Simulation summary

formula	case	theory	remark	forward activation barrier from the adsorbed reactant [eV]
reaction Rh(EtCp)(cod)* → Rh(cyclo[CH2CH2CHCHCH2CHCHCH])(EtCp)* + H* on Rh(111) precovered with 7.6 O per nm²	1.57 nm² cell, cod: 1,5-cyclooctadiene	r2SCAN+rVV10//rev-vdW-DF2	the same calculation in rev-vdW-DF2 missed its lab check on clean surfaces' barriers; includes a transfer of charge that depends on the cell, and is probably overstated; the layer has a lower arrangement that the search missed; the layer rearranges into a higher form than its reference, and a lower one may exist; the search may have missed a lower arrangement of the layer; the slab's lower magnetic state isn't used	0.76